compound & system & theory & remark & result \\
\hline
Ru(0001) surface covered by disordered RuO$_{2}$ with 3.8 OH/nm² (Ru native-oxide model) & reaction MoCl5 → MoCl4* + Cl* at a full inhibitor layer of acetylacetone (enol) (bound by Hacac + OH* → C5H7O2* + H2O; 2.5 per nm²), less one molecule per cell,, at a gas pressure of 10 Pa, in a 1.57 nm² simulation cell & transition-state theory on r2SCAN+rVV10 & not checked against measurements; a structure isn't fully relaxed; its electronic state is in doubt; one patch of a glass that a learned potential made; with estimated vibrations & log10 of the rate constant of the reverse reaction in s⁻¹ at 400 °C 5.2 \\
clean Co(0001) surface & reaction Co(CO)3(NO) → Co(CO)2(NO)* + CO*, slab cell with a surface area of 0.84 nm² & RPBE//r2SCAN+rVV10 & r2SCAN+rVV10 missed its lab check on barriers & activation energy from the adsorbed state 0.05 eV; transition-state energy referenced to the reactants at infinite separation -0.56 eV \\
OH-terminated wz-CoO(0001), 5.7 bridge-bonded OH per nm², a model for cobalt's native oxide & dicarbonyl(cyclopentadienyl)(ethyl)ruthenium adsorbed, slab cell with a surface area of 1.40 nm² & transition-state theory on r2SCAN+rVV10 & not checked against measurements & molecular desorption activation energy from the local Arrhenius slope at 250 °C 0.77 eV; base-10 logarithm of the Arrhenius A factor for non-dissociative desorption in s⁻¹ at 250 °C 17.8; 150 °C rate constant for desorption as the intact molecule, as log10(k/s⁻¹) 8.5; 250 °C rate constant for desorption as the intact molecule, as log10(k/s⁻¹) 10.3; 350 °C rate constant for desorption as the intact molecule, as log10(k/s⁻¹) 11.5; 450 °C rate constant for desorption as the intact molecule, as log10(k/s⁻¹) 12.3 \\
clean Ru(0001) surface & reaction Cu(dmap)2 → Cu(dmap)* + dmap* (Cu(dmap)2 = bis(1-dimethylamino-2-propoxo)copper), at a gas pressure of 10 Pa, in a 1.57 nm² simulation cell & transition-state theory on r2SCAN+rVV10 & this method missed its lab check on sticking probabilities; a higher saddle may lie on the way; the adsorbed molecule has a nearly broken bond; with estimated vibrations & log10 of the attempt frequency for reaction from the adsorbed state in s⁻¹ at 250 °C 12.5; base-10 logarithm of the unimolecular rate constant from the adsorbed state in s⁻¹ at 250 °C 1.7 \\
clean W(110) surface & MoCl5 adsorbed on a full inhibitor layer of phenol (bound by phenol → C6H5O* + ½ H2; 2.7 per nm²), slab cell with a surface area of 1.48 nm² & transition-state theory on optB88-vdW//r2SCAN+rVV10 & not checked against measurements; with estimated vibrations & molecular desorption activation energy from the local Arrhenius slope at 400 °C 1.81 eV; 250 °C rate constant for desorption as the intact molecule, as log10(k/s⁻¹) 1.2; 400 °C rate constant for desorption as the intact molecule, as log10(k/s⁻¹) 5.1; 550 °C rate constant for desorption as the intact molecule, as log10(k/s⁻¹) 7.6 \\
CoSi$_{2}$(111) (bare, Si-Co-Si termination) & reaction HfCl4 → HfCl3* + Cl* at a full inhibitor layer of (dimethylamino)trimethylsilane (bound by SiMe3(NMe2) → SiC5H14N* + H*; 2.7 per nm²), slab cell with a surface area of 1.10 nm² & r2SCAN+rVV10 & not checked against measurements; a surface atom is drawn up, over an unknown barrier; the top may be a constrained point on the way into the layer & transition-state energy referenced to the reactants at infinite separation 1.10 eV; inhibitor-induced shift in transition-state energy (inhibited minus uninhibited surface, each at its best site) 2.19 eV \\
OH-terminated amorphous HfO$_{2}$ (6.7 OH nm⁻²) & reaction O-H* + MoCp2H2 → O-MoH2(C5H5)* + CpH (MoCp2H2 = bis(cyclopentadienyl)dihydridomolybdenum), slab cell with a surface area of 1.19 nm² & ωB97M-V//r2SCAN+rVV10 & not checked against measurements; its electronic state is in doubt; one patch of a glass that a learned potential made & energy of the separated products relative to the separated reactants 1.57 eV; desorption energy of the gaseous by-product 1.16 eV \\
clean TiSi$_{2}$(001) with the C54 structure & H2O adsorbed on a full inhibitor layer of 3-hexyne (bound by hexyne → C6H9* + H*; 2.6 per nm²), slab cell with a surface area of 1.57 nm² & r2SCAN+rVV10 & the slab has a lower form & nearest-neighbor distance from the molecule's O to surface Ti 2.24 Å; net QTAIM (Bader) charge of the adsorbed species -0.02 e \\
Si(100)-(2×1), with one H on each dimer atom, carrying the product of Ru(PhEt)(Et-chd) → Ru(PhEt)* + Et-chd & reaction RuH(PhEt)* + H2 → RuH2(PhEt·H)*, 1.18 nm² cell, gas at 10 Pa & transition-state theory on optB88-vdW//r2SCAN+rVV10 & not checked against measurements; a lower path may exist; the precursor's own reaction is doubtful; with estimated vibrations & base-10 logarithm of the unimolecular rate constant from the adsorbed state in s⁻¹ at 250 °C 0.4 \\
clean Pt(111) surface & reaction HfCl4 → HfCl3* + Cl* at a full inhibitor layer of pyridine (bound by pyridine → C5H4N* + ½ H2; 4.2 per nm²), less one molecule per cell,, at a gas pressure of 10 Pa, in a 1.67 nm² simulation cell & transition-state theory on rev-vdW-DF2//r2SCAN+rVV10 & not checked against measurements; from a constrained structure, not a true saddle; the inhibitors move aside, over an unknown barrier; the product can fall back, so it assumes a further step that takes 1 s; the top may be a constrained point on the way into the layer; with estimated vibrations & common logarithm of the net per-site reaction rate in s⁻¹ at 150 °C, competition from other reactions ignored -1.1; common logarithm of the net per-site reaction rate in s⁻¹ at 250 °C, competition from other reactions ignored -3.3; common logarithm of the net per-site reaction rate in s⁻¹ at 350 °C, competition from other reactions ignored -4.7 \\
bare cubic TaN(100), distorted & reaction MoO2Br2 → MoO2Br* + Br*, 1.54 nm² cell, gas at 10 Pa & transition-state theory on r2SCAN+rVV10 & this method missed its lab check on sticking probabilities; a structure isn't fully relaxed; other bonds change too; the ideal slab's distortion is peculiar to this cell; the product can fall back, so it assumes a further step that takes 1 s & common logarithm of the net per-site reaction rate in s⁻¹ at 150 °C, competition from other reactions ignored -4.1; common logarithm of the net per-site reaction rate in s⁻¹ at 250 °C, competition from other reactions ignored -3.2; common logarithm of the net per-site reaction rate in s⁻¹ at 350 °C, competition from other reactions ignored -2.6; common logarithm of the net per-site reaction rate in s⁻¹ at 450 °C, competition from other reactions ignored -2.1 \\
hydroxylated wurtzite ZnO(0001), with 5.6 bridging OH per nm² & MoCl5 adsorbed on a full inhibitor layer of (dimethylamino)trimethylsilane (bound by SiMe3(NMe2) + H* → SiC3H9* + C2H7N; 2.8 per nm²), less one molecule per cell,, 1.44 nm² cell & rev-vdW-DF2//r2SCAN+rVV10 & not checked against measurements; includes a rearrangement of the surface; the polar slab has an unscreened field & energy of molecular adsorption, with negative values meaning bound -3.52 eV \\